Simulation summary

formula & symmetry & case & theory & result \\
\hline
Na4TlI5 & Immm & (0 1 0)-oriented surface, 6.6 Å thick & HISS+SOC & theoretical smallest direct gap 4.247 eV \\
BaIr & P6_3/mmc & palladium atom occupying an iridium lattice site (site 1 of 2), 1 out of 16 & r2SCAN & lattice constant a 4.407 Å; lattice constant c 18.05 Å; mean distance from the doped site to its 3 nearest neighbours 2.681 Å; change in volume per atom 0.454 % \\
TiTaGe & I4/mmm & (0 0 1)-oriented surface, 7.1 Å thick & PET-OMat-S (machine-learned potential) & surface energy 1.2 J/m² \\
Sr2O5I & C2 & (001) surface, 11.3 Å film & r2SCAN & mean distance to the nearest neighbour 2.047 Å; distance between the film's outermost nuclei 9.145 Å; shortest distance between two atoms 1.839 Å \\